Calculated properties

alpha-tin(II) oxide, nitrogen incorporated on the oxygen sublattice, 1 in every 16 substituted by DFT (LDA) -> electronic density of states near the Fermi level (within about 0.4 eV) 0.099 states/eV per atom
ordered Zr$_{0.5}$Ti$_{0.5}$Si (space group P2$_1$/m) by MACE-MPA-0 (machine-learned potential) (remark: without LO-TO splitting) -> maximum zone-center phonon frequency (no LO-TO splitting) 376 1/cm